Computed values

Within r2SCAN, InPd4Y [F-43m, cubic] is found to have an enthalpy of formation of -0.69 eV/atom.
Within r2SCAN+rVV10, CuLaTe2 [P21/c, monoclinic] is found to have an enthalpy of formation of -1.19 eV/atom.
In5Ni2Zr [I4/mmm, tetragonal] was studied in r2SCAN, where its enthalpy of formation equals -0.23 eV/atom.
B2CaO6Pu [R-3, rhombohedral] was studied in r2SCAN, where its enthalpy of formation equals -3.08 eV/atom.
IrYZr [P-62m, hexagonal] was studied in r2SCAN, where its enthalpy of formation equals -0.76 eV/atom.
Within r2SCAN, F6LiNaNp [P-31c, trigonal] is found to have an enthalpy of formation of -3.56 eV/atom.
C14H8Mn2N12W [P-1, triclinic] was studied in r2SCAN+rVV10, where its enthalpy of formation equals 0.05 eV/atom.
Within r2SCAN+rVV10, C20H18O2 [P21/c, monoclinic] is found to have an enthalpy of formation of -0.09 eV/atom.
AuGaTi [P63/mmc, hexagonal] was studied in r2SCAN, where its enthalpy of formation equals -0.48 eV/atom.
Within r2SCAN+rVV10, CsRb4I5 [Immm] is found to have an enthalpy of formation of -1.72 eV/atom.
Ag2O7P2 [C2/m, monoclinic] was studied in r2SCAN, where its enthalpy of formation equals -1.56 eV/atom.
Pd5Au2In [I4/mmm] was studied in r2SCAN, where its enthalpy of formation equals -0.30 eV/atom.
C2Ge2Ta3V [P3m1, trigonal] was studied in r2SCAN, where its enthalpy of formation equals -0.52 eV/atom.
Within r2SCAN, Al5FeHf [P4/mmm, tetragonal] is found to have an enthalpy of formation of -0.34 eV/atom.
NiTi2Zn [Pmma, orthorhombic] was studied in r2SCAN, where its enthalpy of formation equals -0.29 eV/atom.
Within r2SCAN, Hg3Sn3Th2 [Pmmm, orthorhombic] is found to have an enthalpy of formation of -0.40 eV/atom.
CaSi3Sr [Cmcm, orthorhombic] was studied in r2SCAN, where its enthalpy of formation equals -0.48 eV/atom.
Within r2SCAN, Rh3VZn2 [Cmmm, orthorhombic] is found to have an enthalpy of formation of -0.53 eV/atom.
LiPu3S8Sc3 [R-3m, rhombohedral] was studied in r2SCAN, where its enthalpy of formation equals -2.11 eV/atom.
Within r2SCAN+rVV10, Rb3S6ScY2 [C2/m, monoclinic] is found to have an enthalpy of formation of -2.12 eV/atom.
Within r2SCAN, ScZrPd2Sn2 [R3m] is found to have an enthalpy of formation of -0.86 eV/atom.
Within r2SCAN, Ba3LiO6Sb [R-3c, rhombohedral] is found to have an enthalpy of formation of -2.54 eV/atom.
Within r2SCAN, LaRh3Ga2 [P6/mmm] is found to have an enthalpy of formation of -0.87 eV/atom.
Within r2SCAN, CoSbSc [P63mc, hexagonal] is found to have an enthalpy of formation of -0.63 eV/atom.